First-principles data

compound	symmetry	system	method	ionization potential (IP) [eV]
ε-InSe	No. 187	two-dimensional (2D) nanosheet, 2 layers	vdW-DF2	5.79